Q: What does r2SCAN give for AlFe<sub>3</sub>Mn<sub>4</sub> (R-3m, rhombohedral)?
A: The first-stage gravimetric Mg uptake capacity is 16.4 %.